trigonal RuW3C2N2 (space group #156) by DFT-r2SCAN → ρ_calc 14.08 g/cm³, avg. NN distance r_NN 2.107 Å, lattice parameter a 2.887 Å, lattice constant c 11.52 Å, mean distance d_avg of the 6 nearest atoms from the Ru site 2.277 Å